Computed values

Q: What does r2SCAN+rVV10 give for orthorhombic LiNaRb₂Se₂ (Ibam)?
A: The rubidium 4p occupation number per atom is 6.0, the band center ε_4p − E_VBM of occupied Rb states is -10.79 eV, the selenium 4p occupation number per atom is 5.4 and the band center ε_4p − E_VBM of occupied Se states is -0.79 eV.

Task: estimate the r2SCAN result for orthorhombic Al₅Zr₃ (Pmmm).
Answer: zirconium 4d occupation number per atom 3.3, occupied Zr 4d band centre relative to EF -1.91 eV, aluminum 3p occupation number per atom 2.1 and occupied Al 3p band centre relative to EF -3.09 eV

Task: estimate the r2SCAN result for triclinic K₂MgO₁₀P₂W (P1).
Answer: potassium 3p occupation number per atom 6.0, band center ε_3p − E_VBM of occupied K states -11.20 eV, tungsten 5d occupation number per atom 3.1, band center ε_5d − E_VBM of occupied W states -4.44 eV, phosphorus 3p occupation number per atom 1.1 and band center ε_3p − E_VBM of occupied P states -4.77 eV

Q: What does r2SCAN give for orthorhombic Ca₂GaPt₂ (Immm)?
A: The platinum 5d occupation number per atom is 9.2, the occupied Pt 5d band centre relative to EF is -3.36 eV, the gallium 4s occupation number per atom is 1.5, the occupied Ga 4s band centre relative to EF is -6.60 eV, the gallium 4p occupation number per atom is 2.6 and the occupied Ga 4p band centre relative to EF is -3.07 eV.

Q: What does r2SCAN give for Sc6In5Ga (Cmmm)?
A: The gallium 4s occupation number per atom is 1.2, the occupied Ga 4s band centre relative to EF is -6.36 eV, the gallium 4p occupation number per atom is 2.5 and the occupied Ga 4p band centre relative to EF is -2.44 eV.

Q: What does r2SCAN+rVV10 give for monoclinic C₇H₉CuIN (C2/c)?
A: The carbon 2p occupation number per atom is 2.7, the band center ε_2p − E_VBM of occupied C states is -6.19 eV, the iodine 5p occupation number per atom is 5.5 and the band center ε_5p − E_VBM of occupied I states is -2.99 eV.

Q: What does r2SCAN+rVV10 give for monoclinic GaInSe₃ (C2/m)?
A: The indium 5s occupation number per atom is 1.0, the band center ε_5s − E_VBM of occupied In states is -6.17 eV, the indium 5p occupation number per atom is 1.5, the gallium 4s occupation number per atom is 1.0, the band center ε_4s − E_VBM of occupied Ga states is -7.13 eV and the gallium 4p occupation number per atom is 1.7.

Q: What does r2SCAN give for monoclinic C₃Ga₃Mn₄Zr₂ (C2/c)?
A: The zirconium 4d occupation number per atom is 3.0, the occupied Zr 4d band centre relative to EF is -2.95 eV, the manganese 3d occupation number per atom is 5.7, the occupied Mn 3d band centre relative to EF is -2.65 eV, the gallium 4s occupation number per atom is 1.0 and the occupied Ga 4s band centre relative to EF is -7.36 eV.

Task: estimate the r2SCAN+U result for AcNiReO6 (P312).
Answer: rhenium 5d occupation number per atom 3.7, band center ε_5d − E_VBM of occupied Re states -5.61 eV, oxygen 2p occupation number per atom 4.8 and band center ε_2p − E_VBM of occupied O states -2.98 eV

Q: What does r2SCAN+U give for LiCrGe2O6 (C2/c)?
A: The chromium 3d occupation number per atom is 4.0, the band center ε_3d − E_VBM of occupied Cr states is -2.11 eV, the germanium 4s occupation number per atom is 0.5, the band center ε_4s − E_VBM of occupied Ge states is -8.25 eV, the germanium 4p occupation number per atom is 1.0 and the band center ε_4p − E_VBM of occupied Ge states is -5.13 eV.

Task: estimate the r2SCAN result for orthorhombic LaNiZn₂ (Cmcm).
Answer: lanthanum 5d occupation number per atom 2.8, occupied La 5d band centre relative to EF -2.40 eV, lanthanum 4f occupation number per atom 0.2, occupied La 4f band centre relative to EF -1.47 eV, nickel 3d occupation number per atom 9.0 and occupied Ni 3d band centre relative to EF -1.89 eV

Q: What does r2SCAN give for trigonal Ag₇AlAu₃ (P3m1)?
A: The silver 4d occupation number per atom is 9.9, the occupied Ag 4d band centre relative to EF is -4.90 eV, the gold 5d occupation number per atom is 9.7, the occupied Au 5d band centre relative to EF is -4.48 eV, the aluminum 3p occupation number per atom is 2.7 and the occupied Al 3p band centre relative to EF is -3.70 eV.

Task: estimate the r2SCAN result for orthorhombic FeRh₂Sb₂Sc (Pmn2₁).
Answer: scandium 3d occupation number per atom 1.8, occupied Sc 3d band centre relative to EF -2.09 eV, iron 3d occupation number per atom 6.5, occupied Fe 3d band centre relative to EF -3.36 eV, rhodium 4d occupation number per atom 8.5 and occupied Rh 4d band centre relative to EF -2.83 eV

Q: What does r2SCAN give for orthorhombic GePdPt₁₄ (Cmmm)?
A: The palladium 4d occupation number per atom is 9.2, the occupied Pd 4d band centre relative to EF is -3.03 eV, the platinum 5d occupation number per atom is 8.9, the occupied Pt 5d band centre relative to EF is -3.35 eV, the germanium 4s occupation number per atom is 1.5 and the occupied Ge 4s band centre relative to EF is -9.09 eV.

Q: What does r2SCAN give for Hf2GaGe (P21/m)?
A: The germanium 4s occupation number per atom is 1.2, the occupied Ge 4s band centre relative to EF is -9.55 eV, the germanium 4p occupation number per atom is 2.9 and the occupied Ge 4p band centre relative to EF is -3.67 eV.

Q: What does r2SCAN give for hexagonal Au₃TiZn₅ (P6₃/mcm)?
A: The titanium 3d occupation number per atom is 3.1, the occupied Ti 3d band centre relative to EF is -1.62 eV, the gold 5d occupation number per atom is 9.7, the occupied Au 5d band centre relative to EF is -5.30 eV, the zinc 3d occupation number per atom is 10 and the occupied Zn 3d band centre relative to EF is -7.81 eV.